Calculated properties

At the r²SCAN+rVV10 level, Mg1 Na2 Se2 in Ibam shows a hole effective mass along the c axis of 0.77 m_0, a hole effective mass along the b axis of 2.0 m_0 and a hole effective mass along the a axis of 5.5 m_0.

At the r²SCAN+rVV10 level, Br4 K2 Sr1 in Pbam shows an E(VB) − E(VB−1) of 0.02 eV.

According to r²SCAN, La2 S5 Zr1 in Pnma has a magnitude of C_Q(Zr) of 24.1 MHz and a position of the highest-frequency peak in the zirconium NQR spectrum of 6.65 MHz.

At the r²SCAN level, P5 Sb1 in P2_1/m shows a V/N of 21.6 Å³ per atom.

According to r²SCAN, NaPdPtO4 in Imma has an electron DOS mass m_de of 2.1 m_0, a conduction band effective density of states N_c at 300 K of 7.7e+19 cm^-3, an energy offset of the next same-spin conduction band of 0.00 eV, a m_h of 3.4 m_0, a hole DOS mass m_dh of 6.0 m_0 and a N_v at 300 K of 3.7e+20 cm^-3.

At the r²SCAN level, Pt1 Sn4 Y2 in Amm2 shows an electronic density of states N(E_F) with SO coupling of 0.29 per eV per atom.

At the r²SCAN level, Ag1 F6 In1 Pd1 in P4_2nm shows a hole effective mass in the ab plane of 6.6 m_0.

At the r²SCAN level, Ho3CuGeS7 in P63 shows an occupation n_5d per Ho atom of 1.8, an occupation n_3d per Cu atom of 9.7, a mean energy of the filled copper 3d states measured from the valence band edge of -1.81 eV, an occupation n_4s per Ge atom of 1.2, a mean energy of the filled germanium 4s states measured from the valence band edge of -10.41 eV and an occupation n_4p per Ge atom of 2.2.

At the r²SCAN level, YCoSb2 in P4/nmm shows an average Bader charge of Y of 1.68 e, an average Bader charge of Co of -0.32 e and an average Bader charge of Sb of -0.68 e.

According to r²SCAN, Al2 Ba3 In3 in Cmcm has a Ba 5d partial density of states at the Fermi level per eV per Ba atom of 0.41, an In 5s partial density of states at the Fermi level per eV per In atom of 0.031, an In 5p partial density of states at the Fermi level per eV per In atom of 0.44 and an Al 3p partial density of states at the Fermi level per eV per Al atom of 0.23.

At the r²SCAN+U level, Ba3 Na1 Np1 O6 in R-3c shows an occupation n_5p per Ba atom of 5.9, a mean energy of the filled barium 5p states measured from the valence band edge of -12.28 eV, an occupation n_6d per Np atom of 1.6, a mean energy of the filled neptunium 6d states measured from the valence band edge of -3.89 eV, an occupation n_5f per Np atom of 3.7 and a mean energy of the filled neptunium 5f states measured from the valence band edge of -1.81 eV.

According to r²SCAN, Ba2Ca6Ir in Fm-3m has an interband ε_2 at 0.5 eV of 62, an interband ε_2 at 0.75 eV of 32, an interband ε_2 at 1 eV of 18, an interband ε_2 at 1.25 eV of 15, an interband ε_2 at 1.5 eV of 11 and an interband ε_2 at 2 eV of 8.4.

According to r²SCAN+U, LiCrGe2O6 in P21/c has a formation energy from the elements of -2.11 eV atom⁻¹.

According to r²SCAN, Bi1 Ga1 Pd4 in Pmna has a Pd–Ga nearest-neighbor distance of 2.51 Å and a Pd–Bi nearest-neighbor distance of 2.79 Å.

At the r²SCAN+U shifted to the HSE06 gap level, Ge2 O6 V1 in P2_1/c shows a calculated energy difference ΔE (absorption onset minus band gap) of 0.14 eV, an absorption threshold for vertical transitions at α = 10 μm⁻¹ of 4.68 eV, a direct-transition absorption coefficient α(589 nm) of 0.00 per μm and an ideal solar cell efficiency for a 0.5 μm thick absorber with direct absorption only of 6.5 %.

According to r²SCAN, Pd2 Pt4 Rh3 in C2/m has an average Bader volume per Rh atom of 13.8 Å^3, an average Bader volume per Pd atom of 14.1 Å^3 and an average Bader volume per Pt atom of 15.9 Å^3.